Simulation summary

The reaction Ru(dmbd)(CO)3 → Ru(dmbd)(CO)2* + CO (Ru(dmbd)(CO)3 = tricarbonyl(2,3-dimethylbutadiene)ruthenium) on amorphous HfO₂ surface with 6.7 F atoms per nm² (1.19 nm² supercell, gas pressure 10 Pa) was studied in transition-state theory on r2SCAN+rVV10 (remark: this method missed its lab check on sticking probabilities; one patch of a glass that a learned potential made; the slab has a lower form), where its Arrhenius E_a of the reaction from the adsorbed state at 250 °C equals 1.30 eV, its log10 of the first-order pre-exponential factor for reaction of the adsorbed species in s⁻¹ at 250 °C equals 13.2, its log10[k(250 °C)/s⁻¹] for the adsorbed precursor state reacting equals 0.7, its log10(k_−1/s⁻¹) for the reverse step at 250 °C equals 9.7 and its log10 of the reactive uptake coefficient at 250 °C equals -7.5.
The reaction Hf(OiPr)4 → C12H27HfO4* + H* (by C-H scission; Hf(OiPr)4 = tetraisopropoxohafnium) on clean Cu(111) (1.48 nm² supercell, gas pressure 10 Pa) was studied in transition-state theory on rev-vdW-DF2//r2SCAN+rVV10 (remark: this method missed its lab check on sticking probabilities; assumes that the H is carried off), where its log10 of the site-normalised net rate (s⁻¹) at 150 °C, parallel reactions not considered equals 2.3, its log10 of the site-normalised net rate (s⁻¹) at 250 °C, parallel reactions not considered equals 1.7, its log10 of the site-normalised net rate (s⁻¹) at 350 °C, parallel reactions not considered equals 0.9 and its log10 of the site-normalised net rate (s⁻¹) at 450 °C, parallel reactions not considered equals 0.3.
The reaction W(CO)6 → W(CO)5* + CO* at a full inhibitor layer of butanethiol (bound by BuSH → C4H9S* + ½ H2; 6.1 per nm²), less one molecule per cell, on clean W(110) (1.48 nm² supercell, gas pressure 10 Pa) was studied in transition-state theory on optB88-vdW//r2SCAN+rVV10 (remark: not checked against measurements; a structure isn't fully relaxed; an upper limit; from a constrained structure, not a true saddle; the final products' energy is unknown; the reference layer relaxed to a lower form; the top may be a constrained point on the way into the layer; the true top may be higher; with estimated vibrations), where its log10 of the site-normalised net rate (s⁻¹) at 150 °C, parallel reactions not considered equals -28.3, its log10 of the site-normalised net rate (s⁻¹) at 250 °C, parallel reactions not considered equals -23.1 and its log10 of the site-normalised net rate (s⁻¹) at 350 °C, parallel reactions not considered equals -19.4.
Within transition-state theory on optB88-vdW//r2SCAN+rVV10, the reaction O-[C3H9Si]* + Ru(EtCp)2 → O-Ru(EtCp)* + [C3H9Si]EtCp (Ru(EtCp)2 = bis(ethylcyclopentadienyl)ruthenium) at a full inhibitor layer of (dimethylamino)trimethylsilane (bound by SiMe3(NMe2) + H* → SiC3H9* + C2H7N; 3.3 per nm²) on Si₀.₅Ge₀.₅(100) carrying OH on the Si and H on the Ge of each dimer, alternately on either side of the row (1.22 nm² supercell, gas pressure 10 Pa) (remark: not checked against measurements; from a constrained structure, not a true saddle; one random arrangement of the alloy; the final products' energy is unknown; with estimated vibrations) is found to have a log10 of the site-normalised net rate (s⁻¹) at 150 °C, parallel reactions not considered of -70.6, a log10 of the site-normalised net rate (s⁻¹) at 250 °C, parallel reactions not considered of -57.3 and a log10 of the site-normalised net rate (s⁻¹) at 350 °C, parallel reactions not considered of -48.2.
Within optB88-vdW//r2SCAN+rVV10, the reaction O-H* + HfCl4 → O-HfCl3* + HCl at a full inhibitor layer of phenol (bound by phenol + OH* → C6H5O* + H2O; 4.1 per nm²), less one molecule per cell, on amorphous SiO₂ with 4.1 OH/nm² (simulation cell cross-section 1.45 nm²) (remark: not checked against measurements; one patch of a glass that a learned potential made; the slab has a lower form) is found to have an E_TS − E(separated reactants) of 0.63 eV, an activation barrier from the adsorbed state of 1.39 eV, a ΔE_TS, inhibited minus uninhibited surface, each at its best site of 1.32 eV, a ΔE_rxn (separated reactants → adsorbed products) of 0.06 eV and a ΔE, separated reactants → separated products of 0.06 eV.
The reaction Ru(acac)2(CO)2 → Ru(acac)(CO)2* + acac* (Ru(acac)2(CO)2 = bis(acetylacetonato)dicarbonylruthenium) on clean Co(0001) (1.47 nm² supercell, gas pressure 10 Pa) was studied in transition-state theory on rev-vdW-DF2//r2SCAN+rVV10 (remark: this method missed its lab check on sticking probabilities; a higher saddle may lie on the way; crowded by its periodic images; the adsorbed molecule has a nearly broken bond), where its log10[k(250 °C)/s⁻¹] for the adsorbed precursor state reacting equals 5.9.
Within r2SCAN+rVV10, MoO2Cl2 adsorbed on a full inhibitor layer of butyltrihydroxysilane (bound by Si(nBu)(OH)3 → SiC4H11O3* + ½ H2; 5.2 per nm²) on clean Mo(110) (simulation cell cross-section 1.54 nm²) (remark: the adsorbed precursor is ionized, so this holds only at about one per cell; the reference layer relaxed to a lower form) is found to have a d_min(Mo_molecule–H_inhibitor) of 3.10 angstrom, an elevation of the precursor's Mo above the highest non-hydrogen atom of the undisturbed layer of 1.6 angstrom and a Bader net charge of the adsorbate of -0.41 e.
The reaction [C4H9S]* + Ru(cymene)(chd) → [C4H9S]Ru(cymene)* + chd (Ru(cymene)(chd) = (1,3-cyclohexadiene)(p-cymene)ruthenium) at a full inhibitor layer of butanethiol (bound by BuSH → C4H9S* + ½ H2; 5.6 per nm²), less one molecule per cell, on bare TiN(100) slab (simulation cell cross-section 1.78 nm²) was studied in rev-vdW-DF2//r2SCAN+rVV10 (remark: not checked against measurements; from a constrained structure, not a true saddle; its electronic state is in doubt; the reference layer relaxed to a lower form), where its E_TS − E(separated reactants) equals 3.96 eV and its activation barrier from the adsorbed state equals 4.57 eV.
The reaction Co(CO)3(NO) → Co(CO)2(NO)* + CO* at a full inhibitor layer of (dimethylamino)trimethylsilane (bound by SiMe3(NMe2) → SiC5H14N* + ½ H2; 1.9 per nm²), less one molecule per cell, on clean Ru(0001) (1.57 nm² supercell, gas pressure 10 Pa) was studied in transition-state theory on rev-vdW-DF2//r2SCAN+rVV10 (remark: not checked against measurements; an unconfirmed saddle; with estimated vibrations), where its log10 of the site-normalised net rate (s⁻¹) at 150 °C, parallel reactions not considered equals 4.3, its log10 of the site-normalised net rate (s⁻¹) at 250 °C, parallel reactions not considered equals 4.2 and its log10 of the site-normalised net rate (s⁻¹) at 350 °C, parallel reactions not considered equals 4.0.
Within transition-state theory on r2SCAN+rVV10, the reaction Si-H* + MoCl5 → Si-Cl* + MoHCl4 on (0001) face of beta-Si₃N₄ carrying 6.0 silicon-hydrogen bonds and 6.0 NH groups per square nanometre (1.50 nm² supercell, gas pressure 10 Pa) (remark: this method missed its lab check on sticking probabilities; includes a rearrangement of the surface; the adsorbed molecule has a nearly broken bond; with estimated vibrations) is found to have an Arrhenius E_a of the reaction from the adsorbed state at 250 °C of 1.22 eV, a log10 of the first-order pre-exponential factor for reaction of the adsorbed species in s⁻¹ at 250 °C of 12.1 and a log10[k(250 °C)/s⁻¹] for the adsorbed precursor state reacting of 0.3.
Within rev-vdW-DF2//r2SCAN+rVV10, bis(acetylacetonato)dioxomolybdenum adsorbed on a full inhibitor layer of (dimethylamino)trimethylsilane (bound by SiMe3(NMe2) + H* → SiC3H9* + C2H7N; 2.7 per nm²) on amorphous Al₂O₃ with 7.2 OH/nm² (simulation cell cross-section 1.11 nm²) (remark: not checked against measurements; one patch of a glass that a learned potential made; the slab has a lower form) is found to have a molecular adsorption energy (negative if bound) of -0.76 eV.
Within r2SCAN+rVV10, the reaction C2H5O* + H2O → EtOH + OH* at a full inhibitor layer of ethanol (bound by EtOH + OH* → C2H5O* + H2O; 5.6 per nm²) on OH-covered Cu₂O(100) (5.6 bridging OH per nm²), a model for native Cu oxide (simulation cell cross-section 1.43 nm²) is found to have a d(O–Cu) of the new bond in the product of 1.85 angstrom.
The reaction MoCl5 → MoCl4* + Cl* at a full inhibitor layer of (dimethylamino)trimethylsilane (bound by SiMe3(NMe2) + H* → SiC3H9* + C2H7N; 2.7 per nm²) on Mo native oxide, modeled as a-MoO₃ with 4.1 OH/nm² (1.46 nm² supercell, gas pressure 10 Pa) was studied in transition-state theory on optB88-vdW//r2SCAN+rVV10 (remark: not checked against measurements; a product has no bond to the surface, and might desorb; an electron may have moved between the precursor and the surface; from a constrained structure, not a true saddle; its electronic state is in doubt; may be too low, as electrons probably enter the slab's coarsely sampled conduction band; one patch of a glass that a learned potential made; the product can fall back, so it assumes a further step that takes 1 s; with estimated vibrations), where its log10 of the site-normalised net rate (s⁻¹) at 250 °C, parallel reactions not considered equals -4.8, its log10 of the site-normalised net rate (s⁻¹) at 400 °C, parallel reactions not considered equals -6.7 and its log10 of the site-normalised net rate (s⁻¹) at 550 °C, parallel reactions not considered equals -7.9.
The reaction [C4H9O3P]H* + Ru(EtCp)2 → [C4H9O3P]Ru(EtCp)* + EtCpH (Ru(EtCp)2 = bis(ethylcyclopentadienyl)ruthenium) at a full inhibitor layer of butylphosphonic acid (bound by BuPO3H2 → PC4H10O3* + H*; 2.8 per nm²) on wurtzite CoO(0001) with 5.7 bridging OH per nm² (a model of cobalt's native oxide) (1.40 nm² cell) was studied in HSE06-D3(BJ)//r2SCAN+rVV10 (remark: not checked against measurements; an unconfirmed saddle), where its E_TS − E(separated reactants) equals 1.45 eV and its activation barrier from the adsorbed state equals 2.42 eV.